PbCl2, 2D sheet, uniaxially strained by -0.5% along a shortest lattice vector / PET-OMAD-S (machine-learned potential) / strain energy 0.067 meV atom⁻¹ / uniaxial stress as force per unit width (positive for tension) -0.082 N/m
wurtzite CdS in P6_3mc, No. 186, ε_biax = -1.2% in the (11-20) plane / CHGNet 0.3.0 (machine-learned potential) / strain energy 1.052 meV atom⁻¹ / mean in-plane stress (negative in compression) -0.492 GPa
bcc Nb, ε_biax = -0.75% in the (001) plane / GFN1-xTB (tight binding) / strain energy 0.762 meV atom⁻¹ / mean in-plane stress (negative in compression) -0.999 GPa
Sr2RuNbO6 in I4/m, No. 87, ε_biax = +1.5% in the (001) plane / MACE-MPA-0 (machine-learned potential) / strain energy 3.929 meV atom⁻¹ / mean in-plane stress (negative in compression) 3.148 GPa